First-principles data

Mg₂Sn₂As₃ in R3m, no. 160, neutral Sn vacancy (V_Sn) (3-fold site), 28-atom supercell, elemental reference states
functional: GGA-PBEsol
remark: doubtful: it includes the strain energy of another functional's geometry
defect formation energy: 1.14 eV

YSc₂InN₄ in I4̄m2, no. 119, neutral Sc on the In site (Sc_In), 32-atom supercell, elemental reference states
functional: GGA-PBEsol
defect formation energy: -4.50 eV

Hf3ZrO8 in Pmm2, neutral H interstitial, 24-atom cell, from the pure elements
functional: GGA-PBE
remark: doubtful: it includes the strain energy of another functional's geometry
defect formation energy: 3.02 eV

TaSiAs in P4/nmm, neutral As-on-Si antisite, 24-atom cell, from the pure elements
functional: PET-OMAD-S (machine-learned potential)
defect formation energy: 0.74 eV

Ga4PSb3 in Amm2, neutral P interstitial, 32-atom cell, from the pure elements
functional: LAK
remark: doubtful: it includes the strain energy of another functional's geometry
defect formation energy: 2.37 eV

Ti₅C₂N₃ in R3̄m, no. 166, neutral Ti vacancy (V_Ti) (site 2 of 3), 40-atom supercell, elemental reference states
functional: GGA-PBEsol
defect formation energy: 4.48 eV

GaAl₆PAs₆ in Imm2, no. 44, neutral Al vacancy (V_Al) (site 3 of 6), 28-atom supercell, elemental reference states
functional: DFT-LDA
remark: doubtful: it includes the strain energy of another functional's geometry
defect formation energy: 4.21 eV

BiFeO2S in P4mm, neutral Fe-on-Bi antisite, 30-atom cell, from the pure elements
functional: r²SCAN
remark: doubtful: it includes the strain energy of another functional's geometry
defect formation energy: 0.82 eV

HfZrTiN₃ in P3m1, no. 156, neutral Ti vacancy (V_Ti), 24-atom supercell, elemental reference states
functional: PET-OMat-S (machine-learned potential)
defect formation energy: 2.87 eV

Li₃Ag₃Cl₅Br in P3m1, no. 156, neutral interstitial Ag (Agᵢ), 36-atom supercell, elemental reference states
functional: PBE+D3
remark: doubtful: it includes the strain energy of another functional's geometry
defect formation energy: 2.45 eV

InBP₂ in R3m, no. 160, neutral B vacancy (V_B), 28-atom supercell, elemental reference states
functional: DFT-LDA
remark: doubtful: it includes the strain energy of another functional's geometry
defect formation energy: -0.97 eV

ScInO₃ in R3̄, no. 148, neutral In on the Sc site (In_Sc), 40-atom supercell, elemental reference states
functional: GGA-PBEsol
defect formation energy: 4.99 eV

TaMoSSe₃ in P3m1, no. 156, neutral Ta vacancy (V_Ta), 24-atom supercell, elemental reference states
functional: DFT-LDA
remark: doubtful: it includes the strain energy of another functional's geometry
defect formation energy: 4.00 eV

NbW in Cmmm, no. 65, neutral O at an interstitial site (Oᵢ), supercell size: 32 atoms, chemical potential limit: W-rich
functional: r²SCAN
remark: doubtful: it includes the strain energy of another functional's geometry
defect formation energy: -2.03 eV

ZrTi3N4 in Pm-3m, neutral Ti vacancy, 32-atom cell, from the pure elements
functional: r²SCAN
defect formation energy: 2.95 eV

LiBr in I4/mmm, no. 139, neutral Li on the Br site (Li_Br), +2% biaxial (001) strain, 32-atom supercell, Br-rich conditions
functional: GGA-PBE
defect formation energy: 7.84 eV

Cd₃Zn₂O₅ in R3̄m, no. 166, neutral Cd vacancy (V_Cd) (site 1 of 2), 30-atom supercell, elemental reference states
functional: r²SCAN
remark: doubtful: it includes the strain energy of another functional's geometry
defect formation energy: 4.04 eV

GeBiSbTe₄ in R3m, no. 160, neutral Sb vacancy (V_Sb), 28-atom supercell, elemental reference states
functional: PET-MAD-S 1.6 (machine-learned potential)
remark: doubtful: it includes the strain energy of another functional's geometry
defect formation energy: 0.76 eV

InAlPAs in P3m1, neutral P vacancy, 36-atom cell, from the pure elements
functional: PET-OMat-S (machine-learned potential)
defect formation energy: 3.11 eV

TaNbW₂C₄ in P3m1, no. 156, neutral Nb on the Ta site (Nb_Ta), 32-atom supercell, elemental reference states
functional: MACE-MPA-0 (machine-learned potential)
defect formation energy: 0.23 eV

Mo₄SSe₄Te₃ in P3m1, no. 156, neutral S vacancy (V_S), 48-atom supercell, elemental reference states
functional: PBE+D3(BJ)
defect formation energy: 3.72 eV

Ga3AlO6 in Cm, neutral Ga vacancy (site 2 of 3), 40-atom cell, from the pure elements
functional: r²SCAN
remark: doubtful: it includes the strain energy of another functional's geometry
defect formation energy: 9.71 eV

Bi2ZrWO8 in C2, neutral O vacancy (site 1 of 4), 24-atom cell, from the pure elements
functional: BLYP
remark: doubtful: it includes the strain energy of another functional's geometry
defect formation energy: 4.31 eV

SiMoN₂ in P3m1, no. 156, neutral Mo vacancy (V_Mo), 36-atom supercell, elemental reference states
functional: MACE-MPA-0 (machine-learned potential)
defect formation energy: 1.71 eV